First-principles data

formula; space group; functional; result
monoclinic RbSiH2; C2; r2SCAN meta-GGA; mean distance from the Si site to its 2 nearest neighbours 1.540 Å
rhombohedral Cs2AgCl; R3m; MACE-MPA-0 (machine-learned potential); bulk modulus 8 GPa